Task: estimate the hybrid DFT (HSE06) result for a Si vacancy with added 2 H near the interface of SiO2 on the polar faces of 4H-SiC (distance from interface 1 0.7 Å, within 4H-SiC, (0001) Si-face in contact with SiO₂) (remark: one site in one model; includes a wider rearrangement of the stack; its rebonding leaves an atom further out short of a bond; a broken-symmetry spin state; not checked against measurements).
Answer: binding energy of 2 H relative to free atoms (positive = bound), in charge state -1 before and after 8.40 eV

Task: estimate the HISS result for model 2 of an O vacancy with added 2 H near the a-HfO₂/a-SiO₂ interface (1.0 Å into the a-HfO₂ from interface 1) (remark: one site in one model; not checked against measurements).
Answer: binding energy of 2 H relative to free atoms (positive = bound), in charge state +1 before and after 4.05 eV, binding energy of 2 H relative to free atoms (positive = bound), in charge state 0 before and after 6.20 eV and binding energy of 2 H relative to free atoms (positive = bound), with the Fermi level at the conduction band minimum of amorphous HfO₂ 6.20 eV

Task: estimate the hybrid DFT (HSE06) result for the oxygen vacancy with 2 added hydrogen atoms near the interface of Al₂O₃ on Ga-terminated GaAs(001) (0.1 Å into the amorphous Al2O3 from interface 1, the upper cation-terminated (001) face of GaAs against Al2O3) (remark: one site in one model; includes a wider rearrangement of the stack; a lower structure may be missing; the passivant doesn't stay bonded at the defect; not checked against measurements).
Answer: binding energy relative to 2 free H atoms (positive if bound), Fermi level at the VBM of GaAs 4.39 eV

Task: estimate the HISS result for a 2H-decorated Si vacancy near the Si₄O₅N₂/Si(001) interface (d_int = 1.0 Å (in Si, from interface #1)) (remark: one site in one model; a nearby site is lower; a lower state of another sort isn't counted; not checked against measurements).
Answer: binding energy of 2 H relative to free atoms (positive = bound), in charge state -1 before and after 6.19 eV and binding energy of 2 H relative to free atoms (positive = bound), in charge state -2 before and after 6.24 eV

Q: What does hybrid DFT (HSE06) give for a V_As–2H complex near the Al₂O₃/cation-terminated In₀.₅Ga₀.₅As(001) interface (depth 2.0 Å in In₀.₅Ga₀.₅As from interface 1, upper cation-terminated In₀.₅Ga₀.₅As(001)/Al₂O₃ interface) (remark: one site in one model; includes a wider rearrangement of the stack; not checked against measurements)?
A: The binding energy of 2 H relative to free atoms (positive = bound), in charge state +1 before and after is 4.42 eV, the binding energy of 2 H relative to free atoms (positive = bound), in charge state 0 before and after is 4.28 eV, the binding energy of 2 H relative to free atoms (positive = bound), in charge state -1 before and after is 4.30 eV, the E_bind (positive = bound) referenced to 2 H atoms in vacuum, E_F = (E_VBM + E_CBM)/2 of In₀.₅Ga₀.₅As is 4.42 eV and the binding energy relative to 2 free H atoms (positive if bound), Fermi level at the CBM of In₀.₅Ga₀.₅As is 4.42 eV.

Q: What does HISS give for a near-interface Ga vacancy with 2 added H in an amorphous Al₂O₃/amorphous InGaZnO₄ stack (2.2 Å into the a-InGaZnO₄ from interface 1) (remark: one site in one model; includes a wider rearrangement of the stack; not checked against measurements)?
A: The binding energy of 2 H relative to free atoms (positive = bound), in charge state +3 before and after is 8.67 eV, the binding energy of 2 H relative to free atoms (positive = bound), in charge state +2 before and after is 8.57 eV, the binding energy of 2 H relative to free atoms (positive = bound), in charge state +1 before and after is 8.77 eV, the binding energy of 2 H relative to free atoms (positive = bound), in charge state 0 before and after is 8.00 eV and the total binding energy with respect to 2 isolated H atoms (positive = stable), Fermi level at the middle of the a-InGaZnO₄ band gap is 8.77 eV.

Task: estimate the HISS result for a V_N carrying 2 extra H atoms near the Si₃N₄ interface with the polar faces of Al₀.₂₅Ga₀.₇₅N (Al₀.₂₅Ga₀.₇₅N(0001) metal face/a-Si₃N₄ interface 1, 1.2 Å into the Si₃N₄) (remark: one site in one model; the defect moves or rebonds away from this site; not checked against measurements).
Answer: binding energy of 2 H relative to free atoms (positive = bound), in charge state +3 before and after 6.50 eV and binding energy relative to 2 free H atoms (positive if bound), Fermi level at the VBM of Al₀.₂₅Ga₀.₇₅N 6.50 eV

Q: What does hybrid DFT (HSE06) give for a V_O carrying 2 extra H atoms near the SiO₂ interface with the polar faces of Al₀.₂₅Ga₀.₇₅N (Al₀.₂₅Ga₀.₇₅N(0001) metal face/a-SiO₂ interface 1, 1.0 Å into the SiO₂) (remark: one site in one model; includes a wider rearrangement of the stack; not checked against measurements)?
A: The binding energy of 2 H relative to free atoms (positive = bound), in charge state +2 before and after is 5.68 eV and the E_bind (positive = bound) referenced to 2 H atoms in vacuum, E_F = (E_VBM + E_CBM)/2 of Al₀.₂₅Ga₀.₇₅N is 5.68 eV.

Q: What does hybrid DFT (HSE06) give for an O vacancy with added 2 H near the interface of orthorhombic Hf0.5Zr0.5O2(100) on amorphous SiO2 (1.9 Å into the amorphous SiO2 from interface 1) (remark: one site in one model; the defect moves or rebonds away from this site; a nearby site is lower; a lower state of another sort isn't counted; the passivant doesn't stay bonded at the defect; not checked against measurements)?
A: The binding energy of 2 H relative to free atoms (positive = bound), in charge state +2 before and after is 6.77 eV and the binding energy (positive if bound) relative to 2 free H atoms (Fermi level at the VBM of orthorhombic Hf0.5Zr0.5O2) is 10.60 eV.

Task: estimate the DFT (r2SCAN) result for a 2H-decorated Si vacancy near the Si₂N₂O/Si(001) interface (d_int = 3.5 Å (in Si, from interface #1)) (remark: one site in one model; a nearby site is lower; a lower state of another sort isn't counted; a broken-symmetry spin state; includes a wider rearrangement of the stack; not checked against measurements).
Answer: energy to remove 2 H atoms to the free-atom limit, Fermi level at the bottom of the Si conduction band 6.69 eV

Q: What does DFT (r2SCAN) give for an O vacancy with added 2 H near the interface of amorphous Al2O3 on ZnO(11-20) (0.5 Å from interface 1 on the ZnO side) (remark: one site in one model; the passivant doesn't stay bonded at the defect; a nearby site is lower; a lower state of another sort isn't counted; not checked against measurements)?
A: The binding energy relative to 2 free H atoms (positive if bound), Fermi level at the VBM of ZnO is 7.33 eV.